Calculated properties

the aqueous cleavage of the Si-N bond of Si(NH2)3-N(SiH3)2 (a cluster model of silicon nitride) by OH⁻ with N(CH3)4⁺, 3 further explicit waters, etchant at 1 mol/L, its parts already together, associative path | LC-ωPBE-D3(BJ)/SMD//B3LYP-D4 (remark: this method missed its lab check; the change with temperature is unreliable; ωB97M-V's Si-N barriers are far below those from measured etch rates) | log10 of the Eyring rate per bond in s⁻¹ (80 °C, 1 mol/L of preassociated etchant): 2.8
the aqueous cleavage of the Si-O bond of Si(OH)3-OSi(CH3)3 (a cluster model of a silylated oxide or low-k film) by acid hydrolysis with H3O⁺, 3 further explicit waters, etchant at 1 mol/L, associative path | LC-ωPBE-D3(BJ)/SMD//B3LYP-D4 (remark: this method missed its lab check; the change with temperature is unreliable; probably too high, as the hydronium must stay beside the bond) | log10 of the Eyring rate per bond in s⁻¹ (80 °C, 1 mol/L of etchant): -2.3 | log10 of the Eyring rate per bond in s⁻¹ (160 °C, 1 mol/L of etchant): -1.5
aqueous peracetic acid oxidation of Si–H in Si(SiH3)(OH)2-H with HF present, a cluster model of Si, stepwise oxidation mechanism, with 3 additional explicit waters, etchant as a preformed complex at 1 M | ωB97M-V/C-PCM//B3LYP-D4 (remark: this method missed its lab check; the change with temperature is unreliable) | log10 of the Eyring rate per bond in s⁻¹ (80 °C, 1 mol/L of preassociated etchant): -4.9
F⁻-mediated splitting of Si(OH)2F-OSi(OH)3 (SiO2 model cluster) at its Si–O bond under aqueous conditions, no additional explicit waters, 1 M etchant, associative pathway | r2SCAN-D4/SMD//B3LYP-D4 (remark: this method missed its lab check; the change with temperature is unreliable; with so few waters the barrier may be far off) | log10 of the Eyring rate per bond in s⁻¹ (80 °C, 1 mol/L of etchant): 3.3
the aqueous cleavage of the Ti-O bond of TiF3-OTi(OH)3 (a cluster model of TiO2) by HF2⁻, 3 further explicit waters, etchant at 1 mol/L, a path on which the metal first binds the new group | PBE0-D3(BJ)/SMD//B3LYP-D4 (remark: this method missed its lab check; the change with temperature is unreliable; the metal has fewer neighbors than in many solids, so may react far more easily than its film; the metal may hold too few waters; ωB97M-V's barriers on metals are below measured ones; forms with a further bridge, which can be much lower, were left out) | log10 of the Eyring rate per bond in s⁻¹ (80 °C, 1 mol/L of etchant): 5.8
Nb–N bond breaking by HF(aq) aided by H3O⁺(aq) at an oxidized niobium nitride surface (cluster model: NbO(OH)2-NHNbO(OH)2), microsolvated by 3 additional H2O, c(preassociated etchant) = 1 mol/L, entering ligand first adds to the metal center | ωB97M-V/C-PCM//B3LYP-D4 (remark: this method missed its lab check; the change with temperature is unreliable; the metal has fewer neighbors than in many solids, so may react far more easily than its film; the metal may hold too few waters; ωB97M-V's barriers on metals are below measured ones; forms with a further bridge, which can be much lower, were left out) | log10 of the Eyring rate per bond in s⁻¹ (80 °C, 1 mol/L of preassociated etchant): 8.5
Si-O bond rupture in Si(OH)2F-OH by HF accompanied by HCl in aqueous solution, 1 M pre-complexed etchant, +3 explicit H2O, associative route | PBE0-D3(BJ)/SMD//B3LYP-D4 (remark: this method missed its lab check; the change with temperature is unreliable) | log10 of the Eyring rate per bond in s⁻¹ (80 °C, 1 mol/L of preassociated etchant): 4.4
acid hydrolysis of the Si–O bond in the SiO2 cluster model Si(OSiH3)F2-OSiH3 by aqueous H3O⁺, 1 extra explicit H2O, 1 M etchant, associative mechanism | ωB97M-V/C-PCM//B3LYP-D4 (remark: this method missed its lab check; the change with temperature is unreliable; with so few waters the barrier may be far off) | log10 of the Eyring rate per bond in s⁻¹ (80 °C, 1 mol/L of etchant): -5.3 | log10 of the Eyring rate per bond in s⁻¹ (160 °C, 1 mol/L of etchant): -3.5
the aqueous cleavage of the Si-N bond of Si(OH)2-NH in the ring Si(OH)2NH(SiH2NH) (a cluster model of silicon nitride) by HF, 3 further explicit waters, etchant at 1 mol/L, direct path with no adduct | ωB97M-V/C-PCM//B3LYP-D4 (remark: this method missed its lab check; the change with temperature is unreliable; ωB97M-V's Si-N barriers are far below those from measured etch rates) | log10 of the Eyring rate per bond in s⁻¹ (80 °C, 1 mol/L of etchant): 7.5
aqueous cleavage of the Si-O bond of Si(CH=CH2)(CH3)2-OSiH3 (a cluster model of a silylated oxide or low-k film) by HF, 1 M etchant, 3 more waters treated explicitly, associative channel | PBE0-D3(BJ)/SMD//B3LYP-D4 (remark: this method missed its lab check; the change with temperature is unreliable) | log10 of the Eyring rate per bond in s⁻¹ (80 °C, 1 mol/L of etchant): -4.1
Si–N bond cleavage in SiF3-NHBH2 (a cluster model of SiBN) by HF2⁻ in aqueous solution, 1 M etchant, 3 more waters treated explicitly, associative channel | r2SCAN-D4/SMD//B3LYP-D4 (remark: this method missed its lab check; the change with temperature is unreliable; ωB97M-V's Si-N barriers are far below those from measured etch rates) | log10 of the Eyring rate per bond in s⁻¹ (80 °C, 1 mol/L of etchant): 5.8
aqueous cleavage of the Si-Ge bond of SiH-Ge at a corner of a ten-atom cage cut from silicon and capped with H, as on a (111) face, with Si elsewhere (a cluster model of SiGe) by water, neat H₂O, associative path, 3 added explicit H₂O | r2SCAN-D4/SMD//B3LYP-D4 (remark: this method missed its lab check; the change with temperature is unreliable; rough, as its top isn't a saddle; ωB97M-V's barriers for Ge and SiGe are far above those from measured etch rates) | log10 of the Eyring rate per bond in s⁻¹ (80 °C, in pure water): -6.0 | log10 of the Eyring rate per bond in s⁻¹ (160 °C, in pure water): -3.9
NH3-assisted Si(NH2)(OH)2-NHSiH3 + H2O reaction (aqueous Si–N cleavage, silicon nitride cluster model), 1 M etchant, 3 more waters treated explicitly, associative channel | r2SCAN-D4/SMD//B3LYP-D4 (remark: this method missed its lab check; the change with temperature is unreliable; ωB97M-V's Si-N barriers are far below those from measured etch rates) | log10 of the Eyring rate per bond in s⁻¹ (80 °C, 1 mol/L of etchant): 5.3
F⁻-mediated splitting of TiF3-OTi(OH)3 (TiO2 model cluster) at its Ti–O bond under aqueous conditions, 3 extra explicit H2O, [etchant] = 1 M, incoming ligand coordinates to the metal first | r2SCAN-D4/SMD//B3LYP-D4 (remark: this method missed its lab check; the change with temperature is unreliable; the metal has fewer neighbors than in many solids, so may react far more easily than its film; the metal may hold too few waters; ωB97M-V's barriers on metals are below measured ones; forms with a further bridge, which can be much lower, were left out) | log10 of the Eyring rate per bond in s⁻¹ (80 °C, 1 mol/L of etchant): 5.5
aqueous cleavage of the In-O bond of In(OH)2(H2O)-OSn(OH)3 (a cluster model of an oxide of In, Ga, Zn or Sn, such as IGZO or ITO) by water, hydrolysis pathway, in pure water, 3 extra water molecules treated explicitly | LC-ωPBE-D3(BJ)/SMD//B3LYP-D4 (remark: this method missed its lab check; the change with temperature is unreliable; the metal has fewer neighbors than in many solids, so may react far more easily than its film; the metal may hold too few waters; ωB97M-V's barriers on metals are below measured ones; forms with a further bridge, which can be much lower, were left out) | log10 of the Eyring rate per bond in s⁻¹ (80 °C, in pure water): 5.8 | log10 of the Eyring rate per bond in s⁻¹ (160 °C, in pure water): 7.0
OH⁻/N(CH3)4⁺ attack on the Si–N bond of Si(OSiH3)3–NHSiH3 (SiON cluster model) in water, 1 M pre-complexed etchant, +3 explicit H2O, associative route | PBE0-D3(BJ)/SMD//B3LYP-D4 (remark: this method missed its lab check; the change with temperature is unreliable; ωB97M-V's Si-N barriers are far below those from measured etch rates) | log10 of the Eyring rate per bond in s⁻¹ (80 °C, 1 mol/L of preassociated etchant): 4.8
Mo–O bond cleavage in MoO2(OH)-OMoO2OH (a cluster model of MoO3) by HF2⁻ in aqueous solution, 2 extra explicit H2O, [etchant] = 1 M, incoming ligand coordinates to the metal first | LC-ωPBE-D3(BJ)/SMD//B3LYP-D4 (remark: this method missed its lab check; the change with temperature is unreliable; the metal has fewer neighbors than in many solids, so may react far more easily than its film; the metal may hold too few waters; ωB97M-V's barriers on metals are below measured ones; forms with a further bridge, which can be much lower, were left out) | log10 of the Eyring rate per bond in s⁻¹ (80 °C, 1 mol/L of etchant): 9.4
H3PO4-assisted Si(NHSiH3)2F-NHSiH3 + H2O reaction (aqueous Si–N cleavage, silicon nitride cluster model), 1 M etchant, 3 more waters treated explicitly, associative channel | LC-ωPBE-D3(BJ)/SMD//B3LYP-D4 (remark: this method missed its lab check; the change with temperature is unreliable; ωB97M-V's Si-N barriers are far below those from measured etch rates) | log10 of the Eyring rate per bond in s⁻¹ (80 °C, 1 mol/L of etchant): 2.5
aqueous H2O2 oxidation of the Si-C bond in a Si(OH)F2-CH3 cluster representing low-k SiCOH, microsolvated by 3 additional H2O, c(etchant) = 1 mol/L, oxidation in multiple steps | ωB97M-V/C-PCM//B3LYP-D4 (remark: this method missed its lab check; the change with temperature is unreliable; probably too high, as this functional overestimates saddles with a long O-O bond) | log10 of the Eyring rate per bond in s⁻¹ (80 °C, 1 mol/L of etchant): -10.4
Si–Si bond-breaking reaction of F⁻ with SiF3-Si(SiH3)(GeH3)2, a cluster model for SiGe, in water, 1 M etchant, 3 more waters treated explicitly, associative channel | ωB97M-V/C-PCM//B3LYP-D4 (remark: this method missed its lab check; the change with temperature is unreliable) | log10 of the Eyring rate per bond in s⁻¹ (80 °C, 1 mol/L of etchant): 5.7
OH⁻-mediated scission of the Si–O bond of the SiO2 cluster model Si(OSiH3)(OH)2-OH in water, 1 M etchant, 3 more waters treated explicitly, associative channel | LC-ωPBE-D3(BJ)/SMD//B3LYP-D4 (remark: this method missed its lab check; the change with temperature is unreliable) | log10 of the Eyring rate per bond in s⁻¹ (80 °C, 1 mol/L of etchant): 4.1
the aqueous cleavage of the Ge-O bond of Ge(OH)3-OGe(OH)3 (a cluster model of GeO2) by H3PO4, 4 further explicit waters, etchant at 1 mol/L, associative path | LC-ωPBE-D3(BJ)/SMD//B3LYP-D4 (remark: this method missed its lab check; the change with temperature is unreliable) | log10 of the Eyring rate per bond in s⁻¹ (80 °C, 1 mol/L of etchant): 5.5 | log10 of the Eyring rate per bond in s⁻¹ (160 °C, 1 mol/L of etchant): 4.5
aqueous-phase scission of the indium–phosphorus bond in In(OH)2(H2O)-PH2 (a molecular model for InP) by HF, 6 extra explicit H2O, [etchant] = 1 M, incoming ligand coordinates to the metal first | PBE0-D3(BJ)/SMD//B3LYP-D4 (remark: this method missed its lab check; the change with temperature is unreliable; the metal has fewer neighbors than in many solids, so may react far more easily than its film; the metal may hold too few waters; ωB97M-V's barriers on metals are below measured ones) | log10 of the Eyring rate per bond in s⁻¹ (80 °C, 1 mol/L of etchant): -0.3
aqueous oxidation of the Si-Si bond of SiH(SiH3)(OH)-SiH3 (a silicon cluster model) by H2O2 with F⁻, stepwise oxidation mechanism, with 3 additional explicit waters, etchant as a preformed complex at 1 M | r2SCAN-D4/SMD//B3LYP-D4 (remark: this method missed its lab check; the change with temperature is unreliable) | log10 of the Eyring rate per bond in s⁻¹ (80 °C, 1 mol/L of preassociated etchant): 2.6
rupture of the Sn–O linkage of Sn(OH)3-OSn(OH)3 (a molecular model of SnO2) in water on attack by HO2⁻ (whose O–O linkage stays intact), 3 extra explicit H2O, [etchant] = 1 M, incoming ligand coordinates to the metal first | PBE0-D3(BJ)/SMD//B3LYP-D4 (remark: this method missed its lab check; rough, as its top isn't a saddle; the metal has fewer neighbors than in many solids, so may react far more easily than its film; the metal may hold too few waters; ωB97M-V's barriers on metals are below measured ones; forms with a further bridge, which can be much lower, were left out) | log10 of the Eyring rate per bond in s⁻¹ (25 °C, 1 mol/L of etchant): 5.8
silicon–oxygen bond rupture by the combined action of HF and HCl in water for the Si(CH3)2(OH)–OSiH3 cluster representing a low-k organosilicate, 1 M pre-complexed etchant, +3 explicit H2O, associative route | PBE0-D3(BJ)/SMD//B3LYP-D4 (remark: this method missed its lab check; the change with temperature is unreliable) | log10 of the Eyring rate per bond in s⁻¹ (80 °C, 1 mol/L of preassociated etchant): 1.0
aqueous-phase scission of the silicon–oxygen bond in Si(OH)2F-OSi(OH)3 (a molecular model for SiO2) by H3PO4, no additional explicit waters, 1 M etchant, associative pathway | LC-ωPBE-D3(BJ)/SMD//B3LYP-D4 (remark: this method missed its lab check; the change with temperature is unreliable) | log10 of the Eyring rate per bond in s⁻¹ (80 °C, 1 mol/L of etchant): 2.8 | log10 of the Eyring rate per bond in s⁻¹ (160 °C, 1 mol/L of etchant): 2.7
aqueous oxidation of the Si-Ge bond of Si(OH)-Ge at a corner of a ten-atom cage cut from silicon and capped with H, as on a (111) face, with Si elsewhere (a cluster model of SiGe) by HO2⁻, microsolvated by 3 additional H2O, c(etchant) = 1 mol/L, oxidation in multiple steps | LC-ωPBE-D3(BJ)/SMD//B3LYP-D4 (remark: this method missed its lab check; the change with temperature is unreliable; ωB97M-V's barriers for Ge and SiGe are far above those from measured etch rates) | log10 of the Eyring rate per bond in s⁻¹ (80 °C, 1 mol/L of etchant): 3.1
cleavage of the Si-C bond in SiF3-CH2F by aqueous OH⁻, a cluster model for as-deposited and plasma-treated low-k dielectrics, 1 M etchant, 3 more waters treated explicitly, associative channel | r2SCAN-D4/SMD//B3LYP-D4 (remark: this method missed its lab check; the change with temperature is unreliable) | log10 of the Eyring rate per bond in s⁻¹ (80 °C, 1 mol/L of etchant): -5.6
edge-site SiF2-Si bond of a Si10 cluster model of H-terminated Si(100), oxidized in water by a H2O2 + HCl mixture, stepwise oxidation mechanism, with 3 additional explicit waters, etchant as a preformed complex at 1 M | LC-ωPBE-D3(BJ)/SMD//B3LYP-D4 (remark: this method missed its lab check; the change with temperature is unreliable) | log10 of the Eyring rate per bond in s⁻¹ (80 °C, 1 mol/L of preassociated etchant): -1.6
the aqueous cleavage of the Si-N bond of SiF3-NHSiH3 (a cluster model of silicon nitride) by F⁻, 2 further explicit waters, etchant at 1 mol/L, associative path | DLPNO-CCSD(T)/CBS//B3LYP-D4 plus ωB97M-V/SMD solvation (remark: this method missed its lab check; the change with temperature is unreliable; ωB97M-V's Si-N barriers are far below those from measured etch rates) | log10 of the Eyring rate per bond in s⁻¹ (80 °C, 1 mol/L of etchant): 3.3
Ge–Si bond oxidation in GeH(SiH3)2-SiH3 (SiGe model cluster) by aqueous ClO⁻, microsolvated by 3 additional H2O, c(etchant) = 1 mol/L, oxidation in multiple steps | PBE0-D3(BJ)/SMD//B3LYP-D4 (remark: this method missed its lab check; the change with temperature is unreliable; only the oxidant's O transfer was searched, and its Cl transfer may be much faster; ωB97M-V's barriers for Ge and SiGe are far above those from measured etch rates) | log10 of the Eyring rate per bond in s⁻¹ (80 °C, 1 mol/L of etchant): 4.5